Calculated properties

compound; space group; case; functional; E_form [eV per atom]; lab value
LuAgOSe; Pmmn; -; r2SCAN+D4; -2.10; -
strontium nickel iridium oxide (Sr2NiIrO6); I4/m; -; DFT-r2SCAN; -1.93; -
spinel mercury thiochromite; -; -; DFT-PBE; -0.58; -
Cu2 Li3 O6 Sb1; C2/m; -; DFT-r2SCAN; -1.57; -
Ca1 Cu2 Ge1 Se4; I-42m; -; DFT-PBE; -0.62; -
Ba2YO2(AsO4); Amm2; -; DFT-HSE06; -2.64; -
Sc5Ti3Rh2Cd2; F-43m; no spin; DFT-r2SCAN; -0.31; -
CaZnAs2; Imm2; -; r2SCAN+rVV10; -0.80; -
K2COS2·2H2O; C2; -; DFT-r2SCAN; -1.06; -
barium zinc silicide (BaZnSi); P4/nmm; -; DFT-r2SCAN; -0.41; -
Nb-Ni-Al compound Nb2Ni3Al; P6_3/mmc; -; DFT-r2SCAN; -0.37; -
lutetium orthotantalate; P2_1; -; DFT-HSE06; -3.29; -
Mn-Fe-Co compound MnFeCo3; I4mm; -; DFT-r2SCAN; -0.17; -
chromium oxide (Cr5O12); Pbcn; -; r2SCAN+U; -1.82; formation enthalpy -2935.1 kJ/mol (298 K)
chalcopyrite silver thioaluminate; -; -; DFT-r2SCAN; -0.92; -
copper(II) hydroxyfluoride; Pna2_1; -; DFT-r2SCAN; -1.28; -